Simulation summary

Sr2HfZrO6 in P4/mcc by DFT-PBE (remark: doubtful) => hole mass (harmonic mean over directions) 2.503 m_e